a-InGaZnO4 (cooling rate 3 K/ps), O atom (bonded to 1 In and 2 Ga; 2.87 Å from the defect) at an O vacancy holding one H (charge +1; as H on metal; the missing O was bonded to 1 In, 1 Ga and 1 Zn; nearest metals In at 1.7 Å, Ga at 2.1 Å, Zn at 2.2 Å, Zn at 2.8 Å and Ga at 3.0 Å)
functional: r2SCAN meta-GGA
remark: not checked against measurements; a learned potential made the glass; without the cell's charged background, about 0.2 eV higher per unit of positive charge; with the core hole its sign may differ
O 1s XPS binding energy shift (initial-state approximation) referenced to the mean of all O sites in the defect-free film: 0.35 eV
initial-state ΔBE(O 1s) vs. the same atom without the defect: 0.09 eV